Simulation summary

According to HSE, the (010) facet of Sb2Se3 (diantimony triselenide) [P2_1/m] (slab thickness = 6.0 Å) has a surface energy per unit area of 0.28 J/m². At the GGA-PBEsol level, the (100) surface of ScFeC2 [P4/nmm] (8.3 Å film) shows a surface energy per unit area of 2.36 J/m². According to SG4, the (001) facet of CaLa4N4 [I4/m] (slab thickness = 10.5 Å) (remark: doubtful: it includes the strain energy of another functional's geometry) has a surface energy per unit area of 0.53 J/m². At the HSE level, the (100) facet of MgIn2Ga2 [P4/mbm] (slab thickness = 3.6 Å) (remark: doubtful: it includes the strain energy of another functional's geometry) shows a surface energy per unit area of 0.65 J/m². According to MACE-MPA-0 (machine-learned potential), the (100) facet of Ag8As [I4/mmm] (slab thickness = 13.0 Å) has a surface energy per unit area of 0.80 J/m². According to r²SCAN, the (010) facet of SnGeBi2Se5 [Cm] (slab thickness = 5.8 Å) has a surface energy per unit area of 0.10 J/m². At the HISS+SOC level, the (110) facet of MgY2Au [P4/mmm] (slab thickness = 5.2 Å) (remark: doubtful: it includes the strain energy of another functional's geometry) shows a surface energy per unit area of 1.09 J/m². At the HSE level, the (100) facet of ScNiC2 [P4/nmm] (slab thickness = 8.3 Å) (remark: doubtful: it includes the strain energy of another functional's geometry) shows a surface energy per unit area of 2.11 J/m². According to HSE, the (110) facet of W3Cr2 [P4/mmm] (slab thickness = 4.3 Å) (remark: doubtful: it includes the strain energy of another functional's geometry) has a surface energy per unit area of 3.62 J/m². According to r²SCAN, the (100) facet of Zr2Rh2Ag [P4/mbm] (slab thickness = 7.5 Å) has a surface energy per unit area of 1.95 J/m². At the r²SCAN level, the (100) surface of TiPd3 [I4/mmm] (3.9 Å film) shows a surface energy per unit area of 1.94 J/m². At the MACE-MPA-0 (machine-learned potential) level, the (001) facet of BaPd8P2 [C2/m] (slab thickness = 15.0 Å) shows a surface energy per unit area of 1.11 J/m². At the r²SCAN level, the (110) facet of Sc3HfCu2 [P4mm] (slab thickness = 4.5 Å) (remark: doubtful) shows a surface energy per unit area of 1.33 J/m². According to PET-OMat-S (machine-learned potential), the (001) facet of Mg5MnPt6 [Immm] (slab thickness = 12.4 Å) has a surface energy per unit area of 1.33 J/m². At the PBEsol+D3 level, the (11-20) facet of Sr2AsI [R-3m] (slab thickness = 4.6 Å) (remark: doubtful: it includes the strain energy of another functional's geometry) shows a surface energy per unit area of 0.70 J/m². According to SOGGA, the (100) facet of PtPb2 [I4/mcm] (slab thickness = 10.5 Å) (remark: doubtful: it includes the strain energy of another functional's geometry) has a surface energy per unit area of 0.61 J/m².